Calculated properties

With HSE06 hybrid DFT, we obtain for polar orthorhombic Hf$_{0.75}$Zr$_{0.25}$O$_2$ (space group 29) with a cation-site Ge fraction of 6.25% (no applied stress, random alloy modelled by one Hf$_{23}$Zr$_7$Ge$_2$O$_{64}$ SQS, single-domain, axis convention: 1 the longest axis, 3 parallel to P on the fluorite-referenced branch) (remark: not checked against measurements) a piezoelectric constant d33,f of a clamped film (along c) of -4.80 pm/V. With RPBE, we obtain for interstitial C at the coincidence interface of tetragonal MoSi2(110) with O-terminated α-quartz SiO2(0001) (one solute per 1.59 nm² of interface, lattice-matched at 9:7 surface cells with a 19° twist, mismatch strain of 4.4% and 4% taken up by SiO$_2$) (remark: the same calculation in r2SCAN missed its lab check; an idealized interface, with no sites tried inside the SiO2; the partner has distorted; the conductor would break within itself first; the fracture surfaces are metastable; the bare oxygen-rich face may have a lower form) a Rice-Wang change in the work of separation per solute atom (negative if embrittling) (solute on the MoSi2 fracture surface) of -0.09 eV. Calculations on the reaction HCl(g) → HCl(surface, split or whole) on HCl-adsorbed rutile GeO$_2$(110) (surface density 1.9 HCl nm⁻², no preadsorbed species) (lateral cell area of 1.07 nm²) with HSE06//r2SCAN+rVV10 (remark: not checked against measurements; sensitive to the slab's thickness) yield a mean reaction energy (from zero up to this coverage) of -1.51 eV and a mean reaction energy (from 0.9 per nm² up to this coverage) of -1.52 eV. Calculations on the reaction Zr* + 4 F* + SiH4(g) → Zr vacancy + ZrHF3(g) + SiH3F(g) at a top Zr atom (originally bonded to 6 F; already out on the surface, 6.4 Å from its lattice site) on fluorinated (-111)-oriented slab of monoclinic ZrO$_2$ with 18.0 × 10¹⁴ fluorine atoms per cm² (restructured surface, 1.33 nm² supercell) with HSE06-D3(BJ)//r2SCAN+rVV10 (remark: r2SCAN+rVV10 missed its lab check on which materials etch; the surface has many rebuilt forms, and lower ones may exist; the surface is metastable, as it has a lower form) yield an overall reaction energy per atom removed of 3.52 eV. Calculations on Zn incorporated on the In sublattice next to Ti incorporated on the In sublattice in bixbyite indium oxide in Ia-3, #206 (charge +1, spin 1/2, on the In site with 6 O at a mean 2.19 Å and the In site with 6 O at a mean 2.19 Å, about C1 symmetry, nucleus: O with 3 In at 2.16 to 2.26 Å, with the most spin) with r2SCAN on HSE06 geometries (remark: a lower, rearranged state exists; in a test radical the isotropic part was over 25% off the all-electron value) yield an isotropic ¹⁷O hyperfine coupling a of -87.0 MHz and an axial ¹⁷O hyperfine coupling b (A∥ = a + 2b) of -107 MHz. With HSE06 ΔSCF, we obtain for a Hf atom (bonded to 6 O at 2.03 to 2.24 Å and 1 Si at 3.08 Å; 2.1 Å from the defect's centre; 1.0 Å into the monoclinic HfO2 from the interface) at an O vacancy (charge 0; 0.6 Å into the amorphous SiO2 from the interface) in a stack of m-HfO$_2$(001) on a-SiO$_2$ (remark: atoms' shifts narrowly missed their lab check; one small model of the interface; the frozen core made Hf's shifts 21% too large in test molecules) a core-level Hf 4f binding-energy shift (relative to the mean line inside the monoclinic HfO2 without the defect) of 0.33 eV. With r2SCAN+rVV10, we obtain for a lone Pd ad-atom on Ru(0001) a distance to the nearest Ru atom (at its lowest site) of 2.57 Å, a height above the clean surface's outermost atom (at its lowest site) of 2.01 Å, a Bader charge (at its lowest site) of -0.16 e and a magnitude of its Hirshfeld spin moment (at its lowest site) of 0.00 μB. With r2SCAN+rVV10, we obtain for a C atom (bonded to 3 H and Si; one of 2 alike) of intact adsorbed SiMe2(NMe2)2 on clean MgO(100) (at a coverage of 0.71/nm²) a bond length C-H of 1.09 Å, a bond length C-Si of 1.86 Å and a height above the adsorbate-free surface's top heavy atom of 3.3 Å. With HSE06 hybrid DFT, we obtain for Si incorporated on the Al sublattice next to Ga incorporated on the Al sublattice in θ-alumina (ground-state structure at each charge state q) (remark: not checked against measurements) a lowest principal value of the elastic dipole (positive if it expands the crystal) (charge +1, Fermi level at the valence band top) of -1.2 eV, a middle principal value of the elastic dipole (positive if it expands the crystal) (charge +1, Fermi level at the valence band top) of 0.9 eV and a highest principal value of the elastic dipole (positive if it expands the crystal) (charge +1, Fermi level at the valence band top) of 2.4 eV. Calculations on a surface Cu atom (bonded to 9 Cu, and to P of the adsorbate; 0.3 Å above the adsorbate-free surface's top heavy atom) beside intact adsorbed P(NMe2)3 on adsorbate-free Cu(111) (at a coverage of 1.14/nm²) with r2SCAN on r2SCAN+rVV10 geometries yield a Bader charge of Cu (ground state) of 0.03 e and a Bader charge of Cu (with the core hole, counting its charge) of 0.53 e. Calculations on the ligand transfer F* + Si(CH3)4 → CH3* + SiF(CH3)3, which hands CH3 to a top Zr atom (originally bonded to 6 F) on a-ZrF$_4$ (lateral cell area of 1.39 nm²) with transition-state theory on ωB97M-V//r2SCAN+rVV10 (remark: r2SCAN+rVV10 missed its lab check on barriers; one site of one small amorphous model) yield a log10 of the rate constant of crossing the barrier in s⁻¹ (from the adsorbed state, 150 °C) of -6.9, a log10 of the rate constant of crossing the barrier in s⁻¹ (from the adsorbed state, 250 °C) of -3.4 and a log10 of the rate constant of crossing the barrier in s⁻¹ (from the adsorbed state, 350 °C) of -1.0. With optB88-vdW//rev-vdW-DF2, we obtain for CHCNH$_2$ adsorbed on the Co/Si-terminated CoSi$_2$(110) surface (remark: the same calculation in rev-vdW-DF2 missed its lab check on binding energies) a harmonic free energy of adsorption at 10 Pa (200 °C) of -1.41 eV, a harmonic free energy of adsorption at 10 Pa (300 °C) of -1.13 eV and a harmonic free energy of adsorption at 10 Pa (400 °C) of -0.84 eV. Calculations on Sc incorporated on the Zr sublattice next to Nb incorporated on the Zr sublattice in m-zirconia (charge +1, spin 1/2, about C1 symmetry, nucleus: Zr with 7 O at 2.06 to 2.26 Å, 2.26 Å from the atom with the most spin) with HSE06 hybrid DFT (remark: a lower, rearranged state exists; the isotropic part is numerically unsure by about 3 MHz; the isotropic part lacks core polarization) yield a principal ⁹¹Zr hyperfine value (smallest in size) of 9.25 MHz, a principal ⁹¹Zr hyperfine value (middle in size) of 9.93 MHz and a principal ⁹¹Zr hyperfine value (largest in size) of 10.9 MHz. Calculations on a metal with a share of the trapped electrons at interstitial H (charge -1; with two electrons trapped on metals) in amorphous mixed oxide of indium, gallium and zinc in the atomic proportions 10:1:1 with LAK on r2SCAN geometries (remark: such values missed their lab check, which had only other elements; a learned potential made the glass; most sites may ionize in a larger cell; some sites aren't minima in HSE06; most sites include a lasting rearrangement of the glass; most sites are probably less stable than at charge +1) yield a size of the quadrupole coupling C_Q of ¹¹⁵In (mean over 43 sites where that is In) of 246 MHz, a size of the quadrupole coupling C_Q of ¹¹⁵In (lowest of 43 sites where that is In) of 100 MHz, a size of the quadrupole coupling C_Q of ¹¹⁵In (highest of 43 sites where that is In) of 530 MHz, a scatter (1σ) of the size of the quadrupole coupling C_Q of ¹¹⁵In (over 43 sites where that is In) of 94 MHz, a size of the quadrupole coupling C_Q of ¹¹⁵In (mean over the 9 sites where it's bonded to 3 O) of 272 MHz and a size of the quadrupole coupling C_Q of ¹¹⁵In (mean over the 27 sites where it's bonded to 4 O) of 248 MHz. With harmonic transition-state theory on r2SCAN+rVV10//rev-vdW-DF2, we obtain for the RuAl(110) surface reaction AlH(N(CH$_3$)$_3$) → Al(N(CH$_3$)$_3$) + H (Al/Ru termination, all species adsorbed) (remark: the same calculation in rev-vdW-DF2 missed its lab check on barriers; the slab's lower magnetic state isn't used) a log10 of the forward rate constant in s⁻¹ (200 °C) of 13.0, a log10 of the forward rate constant in s⁻¹ (300 °C) of 13.1, a log10 of the forward rate constant in s⁻¹ (400 °C) of 13.1 and a log10 of the backward rate constant in s⁻¹ (300 °C, per site at unit coverages) of 13.1. With transition-state theory on PBEsol with r2SCAN+rVV10's prefactor, we obtain for a single Ti atom adsorbed on Ag(111) at a biaxial strain of −3% (remark: not checked against measurements; only a scale, as the barrier is under 3 kT) a rate per path of hopping in the easiest direction (25 °C) of 1e+12 s⁻¹, a rate per path of hopping in the easiest direction (100 °C) of 1.1e+12 s⁻¹, a rate per path of hopping in the easiest direction (250 °C) of 1.2e+12 s⁻¹ and a rate per path of hopping in the easiest direction (400 °C) of 1.3e+12 s⁻¹. Calculations on a Ga$_2$O$_3$ monolayer in the α-In$_2$Se$_3$ structural family (polar starting point (bottom metal in tetrahedra, top metal in octahedra), relaxed) with DFT-LDA (remark: not checked against measurements) yield a valence band maximum relative to the vacuum above of -8.869 eV and a conduction band minimum relative to the vacuum above of -7.407 eV. Calculations on the etch step (*Si)2(*SiH)Si(NH2) + H2O(g) + H2O(g) → (*Si)2Si(NH2)(OH) + *SiH2 + H2O(g) (H2O breaking the Si-Si dimer bond, with a second H2O as the proton's relay) on Si(100)-(2×1), with one NH2 and one H on each dimer, and every NH2 on the same side of the row (1.18 nm² cell) with transition-state theory on rev-vdW-DF2//r2SCAN+rVV10 (remark: r2SCAN+rVV10 missed its lab check on barriers; the saddle may be that of another motion) yield a log10 of the rate constant of crossing the barrier in s⁻¹ (from the adsorbed state, 25 °C) of -15.7, a log10 of the rate constant of crossing the barrier in s⁻¹ (from the adsorbed state, 250 °C) of -4.1 and a log10 of the rate constant of crossing the barrier in s⁻¹ (from the adsorbed state, 600 °C) of 2.1. With HSE06 on r2SCAN geometries, we obtain for an O atom (neighbours Zn at 1.93 Å (which has 4 O), Zn at 2.01 Å (5 O), In at 2.11 Å (6 O), Zn at 2.23 Å (4 O); 3.99 Å from the defect) at interstitial H (charge -1; as H on metal; nearest metals Zn at 1.5 Å, Zn at 1.8 Å, Zn at 2.1 Å, Zn at 2.7 Å and Zn at 3.1 Å) in amorphous indium zinc oxide with an atomic In:Zn ratio of 1:3 (remark: such values missed their lab check; a learned potential made the glass; usually not the lowest form at this charge) a quadrupole coupling C_Q of ¹⁷O of 2.29 MHz and a field-gradient asymmetry η of 0.42. With HSE06 hybrid DFT, we obtain for Re incorporated on the Ga sublattice in monoclinic InGaZnO$_4$ (IGZO) in P2/m, #10 (Ga and Zn ordered in rows, charge +2, spin 1, about Cs symmetry, nucleus: In with 6 O at 2.15 to 2.31 Å, 3.69 Å from the atom with the most spin) (remark: the isotropic part lacks core polarization) a principal ¹¹⁵In hyperfine value (smallest in size) of 20.7 MHz, a principal ¹¹⁵In hyperfine value (middle in size) of 21.0 MHz and a principal ¹¹⁵In hyperfine value (largest in size) of 26.7 MHz. With r2SCAN meta-GGA, we obtain for Mg-doped 3C-SiC (F-43m) with 6.25% of the Si sites substituted (3.0×10²¹ cm⁻³) (neutral dopants arranged periodically, cell fixed to the undoped r2SCAN cell) (remark: not checked against measurements) a mean linear lattice strain if the cell were freed of 0.736 %, a linear lattice strain per dopant density of 2.44 Å³ and a computed change in the band gap from the dopants' lattice strain alone of 0.014 eV. Calculations on an O atom (bonded to 1 Ga and 2 Zn; 3.15 Å from the defect) at an O vacancy with one H 2.1 Å away (charge +1; as H on metal; the missing O was bonded to 3 Ga; the metals nearest to the vacant site are Ga at 1.9 Å, Ga at 2.2 Å, Ga at 2.4 Å, Zn at 2.6 Å and Zn at 2.7 Å) in amorphous Ga-Zn oxide (Ga:Zn = 1:2) with r2SCAN meta-GGA (remark: not checked against measurements; a learned potential made the glass; without the cell's charged background, about 0.2 eV higher per unit of positive charge; with the core hole its sign may differ) yield an initial-state O 1s binding-energy shift (relative to its element's mean in the defect-free film) of -0.08 eV and an initial-state O 1s binding-energy shift (relative to the same atom without the defect) of -0.03 eV. With PBEsol on HSE06 geometries, we obtain for Hf incorporated on the La sublattice next to Hf incorporated on the La sublattice in hexagonal lanthanum oxide in P-3m1, #164 (charge -1, spin 1/2, about C1 symmetry, nucleus: La with 7 O at 2.31 to 2.79 Å, 3.84 Å from the atom with the most spin) (remark: this charge is never the stable one; the cell is far too small for this state) a net spin on the atom (in its Voronoi cell) of 0.007 electrons. With dielectric-dependent range-separated hybrid r2SCAN, we obtain for Sn on B's site beside O on N's site in free-standing monolayer h-BN (remark: such values missed their lab check) a transition level above valence band (+1/0) of 0.71 eV, a transition level relative to the vacuum level (+1/0) of -7.14 eV, a transition level above valence band (0/-1) of 6.37 eV and a transition level relative to the vacuum level (0/-1) of -1.48 eV. With HSE06 hybrid DFT, we obtain for near-interfacial H_i defect in an a-La$_2$O$_3$/a-SiO$_2$ stack (z = 2.8 Å into a-La$_2$O$_3$ (z = 0 at interface 1), bonding neighbors: q = +1, 1 La + 1 O, and q = -1, 4 La) (remark: one site in one model; its depth differs with its charge) a net spin moment (charge state -1) of 0.00 μB, a length of the H atom's shortest bond, to La (charge state -1) of 2.423 Å and an intrinsic atomic orbital (IAO) charge of the H atom (charge state -1) of -0.29 e. With r2SCAN+rVV10//rev-vdW-DF2, we obtain for the cyclo-C(O)CCCHCHCH adsorption structure on Ir(100) (remark: the same calculation in rev-vdW-DF2 missed its lab check) a formation energy (against H2O(g), CH4(g) and H2(g)) of 6.94 eV. With DD-PBE0 on r2SCAN+rVV10 geometries, we obtain for a coherent rutile TiO$_2$/HfO$_2$ multilayer with periodic (101) stacking (1 then 3 cation planes per repeat, zero-stress cell, Pc (No. 7)) (remark: not checked against measurements) a computed band gap of 4.44 eV. Calculations on the band of the antisymmetric C-H stretch of CH3 bonded to N (the higher in wavenumber of 2 such; 2 modes per cell) at the reacting site before the step O-H* + (O)2Hf(C5H5)(NMe2)* → (O)3Hf(C5H5)* + HNMe2 (earlier: HfCp(NMe2)3 binds at O-H and loses NMe2 as HNMe2, then the grafted group loses NMe2 as HNMe2 to another O-H) on amorphous SiO2 with 4.1 OH per nm² (1.5 nm² cell) with r2SCAN+rVV10 (remark: such values missed their lab check in r2SCAN+rVV10; one small patch, and a learned potential made the glass) yield a harmonic wavenumber of the band's lowest mode of 3054 cm-1 and a harmonic wavenumber of the band's highest mode of 3083 cm-1. Calculations on B migration by the interstitial mechanism in Ta4N5 in I4/m (in the fastest direction, along [001], under 1 bar each of B2H6 and H2, as if the solution stayed dilute and no compound formed) with r2SCAN+rVV10 + harmonic transition-state theory on rescaled r2SCAN geometries and vibrations (remark: not checked against measurements; one hop wasn't confirmed by a DFT saddle, so a barrier may be higher; a lower path may have been missed) yield a log10 of the permeability in atoms/(m s) (100 °C) of -41.0, a log10 of the permeability in atoms/(m s) (400 °C) of -10.3 and a log10 of the permeability in atoms/(m s) (800 °C) of 4.0. Calculations on interstitial carbon in an m-HfO$_2$(010) stack contacted on both sides by TiN(001) electrodes, with an O excess of 7.5 nm⁻² (0.7 Å from the terminating plane of the electrode at interface 1, density per area 9.4×10¹³ cm⁻²) with HSE06 hybrid DFT (remark: one site in one model; another form of the defect shifts it differently; only its sign was checked against measurements) yield a shift of the electron barrier (positive if the effective work function rises) of 0.00 eV. Calculations on the reaction F* + SiF3* → SiF4 (ligand's removal by a reducing agent's fragment; following SiF4 → SiF3* + F*; the grafted Si is bonded to three Ta of the surface) on pristine Ta(110) surface (1.23 nm² slab cell) with r2SCAN+rVV10 (remark: other bonds change too) yield a zero-point correction to the reaction energy (to the separated products) of 0.04 eV. Calculations on the F-decorated V_O near the interface of SiO$_2$ on Si$_{0.75}$Ge$_{0.25}$(001) strained to match Si (within Si$_{0.75}$Ge$_{0.25}$, 0.3 Å from interface no. 1) with r2SCAN meta-GGA (remark: one site in one model; not checked against measurements) yield a binding energy (positive if bound) relative to a free F atom (charge 0 before and after) of 4.41 eV, a binding energy (positive if bound) relative to a free F atom (Fermi level at the VBM of Si0.75Ge0.25) of 4.86 eV, a binding energy (positive if bound) relative to a free F atom (Fermi level at mid-gap of Si0.75Ge0.25) of 4.58 eV and a binding energy (positive if bound) relative to a free F atom (Fermi level at the CBM of Si0.75Ge0.25) of 4.62 eV.